Compound  Symmetry  Case  Method  Density of states within about 0.2 eV of the Fermi energy [states/eV per atom]
AlIr2Sr2Si  P4mm  biaxially strained by -1.5% in the (001) plane  HSE06  0.511